Simulation summary

model 2 of an amorphous HfO2 film on amorphous SiO2, Hf atom (bonded to 7 O at 2.04 to 2.36 Å; 5.4 Å into the amorphous HfO2 from the interface) in a stack
functional: PBEsol ΔSCF on HSE06 geometries
remark: atoms' shifts narrowly missed their lab check; one small model of the interface; the frozen core made Hf's shifts 21% too large in test molecules
core-level Hf 4f binding-energy shift (relative to the mean line inside the amorphous HfO2): 0.25 eV
initial-state part of the Hf 4f shift (relative to the mean line inside the amorphous HfO2): 0.30 eV
final-state (screening) part of the Hf 4f shift (relative to the mean line inside the amorphous HfO2): -0.05 eV

monoclinic HfO2 in P21/c, C on O's site next to Si on Hf's site, charge -2, on the O site with 4 Hf at 2.14 to 2.25 Å, atom: Hf with 6 O at 2.05 to 2.27 Å and 1 C at 2.27 Å, 2.3 Å from the defect
functional: PBEsol ΔSCF on r2SCAN geometries
remark: such values missed their lab check, which had only other elements; the frozen core may make Hf's shifts 10 to 20% too large
core-level Hf 4f binding-energy shift (relative to the perfect crystal): -1.17 eV